| Formula | Symmetry | Case | Method | Result |
|---|---|---|---|---|
| half-Heusler MgPdSb | F-43m | wavelength: 633, thickness: 10 | PBEsol, from the optical spectrum | plasma energy of the free electrons 6.20 eV |
| HgInSb | P63/mmc, No. 194 | - | HSE06, intrinsic part, bands filled at 300 K | spin Hall conductivity in HSE06 625 ħ/e S/cm; spin Hall conductivity in HSE06 with the spin along its own flow 223 ħ/e S/cm |
| MgSnSeBr2 | Cmcm | - | r2SCAN+rVV10 | formation energy -1.18 eV/atom |
| O4RhTa | P-421m, No. 113 | - | r2SCAN+rVV10 | formation energy -2.24 eV/atom |